Calculated properties

dissociation of adsorbed CH3N into CH2N* and H* on Si-terminated t-MoSi2(112) (tetragonal) by rev-vdW-DF2 (remark: this method missed its lab check; the surface itself rearranges; the barrier may be too low, as DFT didn't follow the whole path) -> reaction barrier measured from the adsorbed reactant 1.43 eV
diamond cubic Si, carbon-hydrogen pair (C_i–H_i), total magnetic moment 0 μB for q = +1 and 1 μB for q = 0 by DD-r²SCAN -> (+/0) CTL above the VBM 0.51 eV, (+/0) CTL below the CBM 0.64 eV